Q: What does r2SCAN+rVV10 give for F-terminated MgO(111) (initial bridging fluorine coverage 13.1 nm⁻²) with 4.4 O per nm² exchanged for 2 F each (in-plane supercell area: 0.92 nm2) (remark: a rebuilt layer, which a real surface needn't reach; from a provisional projection)?
A: The ⟨ICOHP⟩ of F–Mg bonds for an added F atom bound to 4 Mg with at least one of them over 0.6 Å higher than itself is -1.04 eV and the average F-Mg bond order (ICOBI) for added F bonded to 4 Mg (at least one of them more than 0.6 Å above the F) is 0.08.